First-principles data

DFT-r2SCAN predicts that RuTa2W (211) (Fm-3m) has a work function Φ of 4.02 eV. DFT-r2SCAN predicts that GaLi4Pd3 (R-3m) has a magnetic moment per atom of 0.00 μB per atom. DFT-r2SCAN gives Au6Pd12Sn (R-3) a shear modulus of 45 GPa and a Young's modulus E of 123 GPa. DFT-r2SCAN predicts that γ-N3Nb4 (I4/mmm) has a bulk elastic modulus of 301 GPa. DFT-r2SCAN gives B_i in NiSbZn (F-43m) (remark: sensitive to the k-mesh) a binding energy Eb of one inserted B atom of -2.67 eV. DFT-r2SCAN gives Al2CaCu4 (I4/mmm) a bulk elastic modulus of 102 GPa. r²SCAN+rVV10 predicts that Hg4STe3 (P-4m2) (remark: with most of the surface rearranged) has a Wulff shape elongation of 1.15, a flatness of the minimum-surface-energy crystal shape of 1, a fraction of the Wulff shape covered by the predominant {hkl} family of 56 %, a mean surface energy of the equilibrium morphology of 0.22 J/m^2 and an energy of formation for a particle 5 nanometres in size of -0.093 eV per atom. HSE06, on the structure from r²SCAN+U, of the electrons alone, at long wavelengths gives B2NiO6Zr (R-3) a Δn of 0.090 and an optical refractive index of 1.903. r²SCAN+rVV10 predicts that AlTh2 (211) (I4/mcm) has a γ_surf of 1.43 J/m^2. DFT-r2SCAN predicts that Ni2PZn (111) (Pnma) (spin polarisation off) has a γ_surf of 1.33 J/m^2. DFT-r2SCAN predicts that V_Sr (q = 0) in P2SrZn2 (P-3m1) (Sr-rich limit) has a ΔEf of 4.07 eV. r²SCAN+U predicts that Mg7MnMo16O32 (I-42m) has a bulk elastic modulus of 157 GPa. the single-layer tool (HSE06, on r²SCAN+D4's structure) gives 1T-S2Zr an isolated monolayer bandgap (HSE06) of 2.04 eV. DFT-r2SCAN predicts that Heusler AlTiZr2 (331) has a γ_surf of 1.90 J/m^2. DFT-r2SCAN gives a single tin impurity atom in Fe2Si3 (P-3m1) an enthalpy of dissolution per Sn atom of 1.58 eV, a heat of solution of tin at its solubility limit of 1.58 eV and a change in crystal volume on incorporating a single tin impurity of 13.1 Å3. DD-r²SCANH with spin-orbit coupling predicts that cubic perovskite O3SiSr has a DD-r2SCANH minimum direct gap minus fundamental gap of 0.65 eV. DFT-HSE06 predicts that CrLa2O6 (C2/c) has a Nv*K* (electrons, HSE06) of 1.9, a smallest principal electron effective mass (HSE06) of 2.14 mₑ, a HSE06 conduction-band effective mass in the heavy-mass direction of 19.12 mₑ, a minimum vertical separation between the two lowest conduction bands near the CBM (HSE06) of 0.00 eV, an assured Fermi surface complexity factor for electrons from HSE06 of 1.7 and an assured HSE06 electron DOS effective mass of 4.34 mₑ. DFT-r2SCAN predicts that MoSi4W (P4/mmm) has a formation energy per atom of -0.39 eV per atom. DFT-r2SCAN predicts that the (001) surface of Eu2SiO4 (Pnma) has a γ_surf of 0.75 J/m^2. HSEsol gives Ag8Ge4Hg3MnO16 (Imm2) a formation energy per atom of -0.83 eV per atom. r²SCAN+rVV10 predicts that AlMgO4Sc (C2/m) has a calculated bandgap energy of 5.04 eV. r²SCAN+rVV10 predicts that B4HfNb (101) (Immm) has a work function Φ of 4.03 eV. DFT-r2SCAN gives Dy2PdZn16 (R3m) a shear modulus of 51 GPa and a Young's modulus E of 131 GPa. DFT-r2SCAN predicts that Ir6Ni5 (P-1) has a shear modulus of 146 GPa and a Young's modulus E of 376 GPa.